Calculated properties

When an O atom (bonded to 2 Ga and 1 Zn; 3.25 Å from the defect) at an O vacancy (charge 0; the missing O was bonded to 1 Ga and 2 Zn; nearest metals Zn at 1.6 Å, Ga at 1.7 Å, Zn at 1.8 Å, Zn at 2.7 Å and Zn at 3.3 Å) in InGaZnO4 (amorphous) is calculated with r²SCAN (remark: not checked against measurements; a learned potential made the glass; with the core hole its sign may differ), the initial-state O 1s core-level shift (CLS) from the mean O binding energy in the defect-free film is -0.10 eV and the initial-state contribution to the O 1s binding energy shift, referenced to the same atom with no defect present is -0.13 eV.